DFT results

compound; symmetry; method; average volume per atom [Å^3/atom]
Sn3GeO8; R-3; PBEsol; 11.0